HSE06 (partly with r2SCAN force constants) + T-matrix and Boltzmann transport run on beta-Si3N4 [P6_3/m, No. 176], Zn at an interstitial site (Zn_i), defects of charge +2 at 1×10²⁰ cm⁻³, no scattering by free electrons or holes, mean over crystal directions (remark: the same calculation in r2SCAN missed its lab check on dopants that give free carriers; the defect's scattering is probably a little low; this method makes the pure crystal's conductivity far too high; rough, as an atom is too loosely held to be harmonic) finished: κ_L at 200 K = 189 W m-1 K-1, κ_L at 400 K = 95.7 W m-1 K-1, κ_L at 600 K = 63.4 W m-1 K-1
scalar-relativistic r2SCAN run on pair of neutral Be and S atoms in vacuum, for the lowest state found, signed by the polarity of the sulfur end finished: dipole moment with the atoms 0.07 Å apart = 1.95 D, dipole moment with the atoms 0.1 Å apart = 3.66 D, dipole moment with the atoms 0.125 Å apart = 3.87 D, dipole moment with the atoms 0.15 Å apart = 4.00 D, dipole moment with the atoms 0.2 Å apart = -2.21 D, dipole moment with the atoms 0.25 Å apart = -1.77 D
DFT (r2SCAN) run on Al solute at the Σ13 (320)/[001] symmetrical tilt grain boundary of fcc Cu, Cu-site substitution, d = 2.5 Å from the GB plane, GB area per solute 0.69 nm² (remark: this method missed its lab check) finished: dopant or impurity segregation energy, bulk Cu substitutional site as zero (negative if trapped) = 0.02 eV
ωB97M-V/SMD//B3LYP-D4 run on TS2 (Si–O hydrolysis by H2O, SiO2 model cluster Si(OSiH3)2F-OSiH3, aqueous phase), 3 further explicit waters, in pure water, associative path; at this point: 2 H transfers finished: WBI(Si–O_leaving) = 0.68, partial charge on the central Si from IAO population analysis = 1.89 e, partial charge on the leaving oxygen from intrinsic atomic orbital analysis = -1.02 e
ωB97M-V/SMD//B3LYP-D4 with 12 explicit outer waters plus a DLPNO-CCSD(T) correction found without them run on conversion of [Cu(CN)(H2O)3] to [Cu(CN)2(H2O)2]⁻ in water by uptake of one CN⁻ anion and loss of H2O, ligand, in any protonation state: cyanide (remark: the same calculation in ωB97M-V/SMD missed its lab check; the method's mean absolute error on like measurements is 2.3 log units) finished: log₁₀ K_bind (25 °C) = 11.6
PBE0-D3(BJ)//ωB97X-D3(BJ) run on gas-phase dissociative electron attachment e⁻ + HfF2(NMe2)2 → HfF2(NMe2) + NMe2⁻ (remark: not checked against measurements) finished: 0 K thermochemical limit for the reaction = 3.47 eV
DFT (r2SCAN) run on VN [P-6m2, No. 187], substitutional Cu impurity at the N site (Cu_N) finished: net Bader charge of copper = -0.49 e, Cu magnetic moment = 0.15 Bohr magnetons, defect relaxation volume = 10.6 Å^3, d_min(Cu-V) = 2.20 angstrom, d_min(Cu-N) = 2.63 angstrom
scalar-relativistic r2SCAN run on pair of neutral Be and Lu atoms in vacuum, lowest-energy electronic solution found finished: HOMO eigenvalue at an interatomic distance of 1 Å = -3.88 eV, HOMO eigenvalue at an interatomic distance of 1.1 Å = -3.96 eV, HOMO eigenvalue at an interatomic distance of 1.2 Å = -3.99 eV, HOMO eigenvalue at an interatomic distance of 1.3 Å = -3.97 eV, HOMO eigenvalue at an interatomic distance of 1.4 Å = -3.87 eV, HOMO eigenvalue at an interatomic distance of 1.5 Å = -3.67 eV
DFT (PBEsol) run on Ru at the coincidence interface of Cu(111) with Ta-terminated trigonal Ta2N(0001), one solute atom per 0.72 nm², matched at 13:9 surface cells, rotated by 13.9°, Ta2N strained by -1.2% and -1.2% (remark: the same calculation in r2SCAN missed its lab check; an idealized interface, with no sites tried inside the Ta2N; the conductor would break within itself first) finished: change in ideal work of separation per segregant atom, Rice-Wang thermodynamic model, segregant on the Ta2N fracture surface (negative if embrittling) = -0.07 eV
r2SCAN on HSE06 geometries run on bixbyite In2O3 [Ia-3, No. 206], substitutional Ga impurity at the In site (Ga_In), charge +1, spin 1/2, on the In site with 6 O at a mean 2.18 Å, about C1 symmetry, nucleus: O with 4 In at 2.12 to 2.32 Å, 2.69 Å from the atom with the most spin (remark: in a test radical the isotropic part was over 25% off the all-electron value) finished: a_iso(¹⁷O) = -22.8 MHz, uniaxial hyperfine constant b of the oxygen-17 nucleus (A∥ = a + 2b) = -27.0 MHz
rev-vdW-DF2 run on elementary step Ti(CH3NCH2)* → Ti* + CH3NCH2* on the Al-terminated Al3Ti(110) slab finished: d_TS(Ti-C), breaking bond = 3.27 angstrom, ν‡ (magnitude of the imaginary frequency, fixed slab) = 29 cm-1, transition-state net Bader charge of the adsorbate = -0.93 e, ΔZPE‡ (forward) = -0.01 eV
PBE0-D3(BJ)//ωB97X-D3(BJ) run on gas-phase dissociation ZnMe(OtBu) → ZnMe + OtBu (remark: not checked against measurements) finished: bond dissociation energy at 0 K = 3.65 eV
r2SCAN+rVV10 run on TiN(111) covered by a complete O layer continuing the N sublattice, with H on one third of the O atoms, reaction O-H* + MoO2Br2 → O-MoOBr2(OH)*, A = 0.93 nm² per cell (remark: this method missed its lab check on barriers) finished: transition-state energy relative to the separated reactants = -1.26 eV
PBE0-D3(BJ) on r2SCAN+rVV10 geometries run on amorphous HfO2, reaction Hf-O + NH3 → Hf-NH2 + H-O of one molecule with one Hf-O bond, at one 2.04 Å bond picked as typical, with the attacked Hf bonded to 6 O, and the leaving O to 3 Hf at angles of 103° and 140° to the bond (remark: barely checked against measurements; a learned potential made the glass; other bonds change too; probably about 0.2 eV too low, to judge by coupled cluster on molecules; the search is unsure in glasses with a metal; includes the molecule's move from another atom, where it may react more easily; the attacked bond doesn't fully break) finished: reaction barrier measured from the molecule's most stable state beside the bond = 2.50 eV
transition-state theory on optB88-vdW//r2SCAN+rVV10 (no better than guessing on published processes) run on W(110) (bare) against a-Si3N4 terminated by NH2 at 4.3 per nm² and NH at 4.3 per nm², initial uptake of HfCl4 after the inhibitor trimethylamine (100 Pa; a full layer wherever it stays), p_precursor = 10 Pa (remark: r2SCAN+rVV10 missed its lab check on sticking probabilities; first steps on ideal surfaces, not a film's selectivity; one patch of a glass that a learned potential made; the limits are for a further step that takes 1 s or no time; the slab has a lower form; this approach missed its lab check on selectivity; uptake on Si3N4 may be too high; uptake on W(110) is rough) finished: lower bound on log10 of the ratio of uptake rates, W(110) to Si3N4, at 150 °C = -7.9, lower bound on log10 of the ratio of uptake rates, W(110) to Si3N4, at 250 °C = -9.8, lower bound on log10 of the ratio of uptake rates, W(110) to Si3N4, at 350 °C = -11.1, upper end of the range of log10(rate on W(110) / rate on Si3N4) for uptake at 150 °C = -2.2, upper end of the range of log10(rate on W(110) / rate on Si3N4) for uptake at 250 °C = -2.6, upper end of the range of log10(rate on W(110) / rate on Si3N4) for uptake at 350 °C = -2.9
DFT (r2SCAN) run on MoSi2 [I4/mmm], free-standing 0.68 nm thick (110) film, 3 atomic layers, with 5.6 N atoms/nm² adsorbed in an ordered layer on the top face finished: electronic density of states D(E_F) per atom of the conducting material = 0.335 states/(eV atom)
transition-state theory on optB88-vdW//r2SCAN+rVV10 run on clean (0001) surface of ruthenium, reaction TiCl4 → TiCl4* (between the inhibitors) at a full inhibitor layer of butanethiol (bound by BuSH → C4H9S* + ½ H2; 5.7 per nm²), less one molecule per cell,, surface cell area 1.57 nm², p = 10 Pa (remark: not checked against measurements; each molecule is taken to wait as the bound ion; from a constrained structure, not a true saddle; the adsorbed precursor is ionized, so this holds only at about one per cell; the inhibitors move aside, over an unknown barrier; the top may be a constrained point on the way into the layer; with estimated vibrations) finished: E_a(from adsorbed state, 250 °C) in the Arrhenius rate law = 0.76 eV, log10(k/s⁻¹) from the adsorbed state at 250 °C = 4.8
HSE06 ΔSCF on r2SCAN geometries run on CuAu-type InGaAs2, As antisite on the In site (As_In), In and Ga in alternate (001) planes (the real alloy is mostly random), charge +2, atom: In with 4 As at 2.61 to 2.68 Å, 4.2 Å from the defect (remark: such values missed their lab check, which had only other elements; one k-point can split like atoms by about 0.3 eV) finished: In 3d core-level binding energy shift from the defect-free crystal = 0.48 eV
HSE06 (partly with r2SCAN force constants) + T-matrix and Boltzmann transport run on ZnO, Li at an interstitial site (Li_i), net charge +1 per defect, number density 1 x 10^20/cm^3, scattering by free charge carriers excluded (remark: the same calculation in r2SCAN missed its lab check on dopants that give free carriers; the defect's scattering is probably a little low; the longest shear waves are probably too slow) finished: defect contribution to the mean phonon scattering rate at 0.5 THz = 0.011 ns⁻¹, defect contribution to the mean phonon scattering rate at 1 THz = 0.19 ns⁻¹
DFT (r2SCAN) run on diffusive transport of carbon along the Σ3[1-10](112) symmetric tilt GB in tungsten (bcc) (remark: this method missed its lab check) finished: substitutional C energy relative to the most stable C site there = 2.53 eV, relative energy of interstitial C, referenced to the most stable C state there = 0.00 eV
r2SCAN-D4//ωB97X-D3(BJ) run on the gas-phase dissociation AlBr3(CO) → AlBr3 + CO (remark: not checked against measurements) finished: bond dissociation energy at 0 K = 0.56 eV
r2SCAN+rVV10 run on GaMe3 adsorbed on chlorinated rutile TiO2(110), with 2.6 terminal Cl and 2.6 bridging Cl per nm², adsorbed without dissociation, 0.87/nm² (remark: at best metastable, as a reacted form is lower in r2SCAN+rVV10) finished: E_def(surface) = 0.38 eV, E(adsorbate in adsorbed geometry) − E(relaxed free adsorbate) = 0.33 eV, interaction energy of the strained adsorbate and surface in the distortion/interaction analysis = -1.62 eV, nonlocal dispersion contribution to the adsorption energy = -0.42 eV
LAK on r2SCAN geometries run on 3C-SiC (F-43m) with In on 3.7% of the C sites (1.8×10²¹ cm⁻³), periodic array of neutral dopants, at the undoped r2SCAN lattice, no spin-orbit coupling (remark: not checked against measurements) finished: calculated doping-induced band gap change between the host-like band edges = 0.203 eV
PBE0-D3(BJ)//ωB97X-D3(BJ) run on gas-phase electron-impact dissociative ionization e + CHClI → CHCl⁺ + I + 2e (remark: not checked against measurements) finished: 0 K thermochemical limit for the reaction = 11.65 eV
DFT (PBEsol) run on interstitial O at the asymmetric 33.6° grain boundary (-2 -13 5)/(-3 -3 2) (Σ33) in bcc Mo, site ranked 18 of 90 from the most stable by a learned potential, 0.72 solute atoms per nm² (remark: not checked against measurements) finished: E_seg relative to the most stable site in bulk Mo (negative if bound) = -2.00 eV
ωB97M-V//ωB97X-D3(BJ) run on cleavage of the CCl–O bond in gas-phase ClCO (remark: not checked against measurements) finished: bond dissociation energy at 0 K = 7.24 eV
r2SCAN on r2SCAN+rVV10 geometries run on 2×1-reconstructed Si(100) slab with both atoms of every dimer singly Cl-terminated, adsorbed atomic S, surface coverage 0.85 nm⁻² (remark: a bond of the surface opens) finished: adsorbate-induced VL shift vs. the surface before adsorption = -0.01 eV
r2SCAN+rVV10 run on isolated Y adatom on free-standing graphene containing a Stone-Wales defect, where the adatom comes to rest (remark: the atom heals the defect) finished: Q_B(Y) = 1.02 e, shortest Y–C interatomic distance = 2.56 angstrom
DFT (r2SCAN) run on a-InZnO (In:Zn = 5:1), In atom (bonded to 5 O; 2.44 Å from the defect) at interstitial H (charge +1; as a hydroxyl; nearest metals In at 2.4 Å, In at 2.5 Å, In at 2.6 Å, In at 2.8 Å and In at 3.3 Å) (remark: such values missed their lab check, which had only other elements; a learned potential made the glass) finished: C_Q(¹¹⁵In) = 170 MHz, electric-field-gradient (EFG) asymmetry η = 0.89
DFT (r2SCAN) run on Pca2₁ Hf0.5Zr0.5O2 with 6.25% Sr on cation sites, compensated by vacancies on 3.12% of O sites, film orientation (111), biaxial strain 0%, alloy model: one Hf15Zr15Sr2O62 SQS, domain state: single, tensor axes: 1 = long axis, 3 = P direction from the fluorite reference (remark: not checked against measurements) finished: elastic modulus C11 = 338 GPa, elastic modulus C22 = 348 GPa, elastic modulus C33 = 356 GPa, elastic modulus C23 = 115 GPa, elastic modulus C13 = 105 GPa, elastic modulus C12 = 130 GPa
PBEsol + defect scattering theory run on CoSi2 [Fm-3m, No. 225], off-center O_Si (remark: not checked against measurements) finished: residual resistivity per atomic percent in the dilute limit = 18.6 μΩ cm per at.%
a collision-limit estimate on CCSD(T)//PBE0-D3(BJ) run on gas-phase reaction GeCl2(NMe3) → GeCl2 + NMe3 (remark: not checked against measurements) finished: log10 of an upper bound on the high-pressure rate constant in s⁻¹ at 200 °C = 5.7, log10 of an upper bound on the high-pressure rate constant in s⁻¹ at 300 °C = 7.9, log10 of an upper bound on the high-pressure rate constant in s⁻¹ at 400 °C = 9.4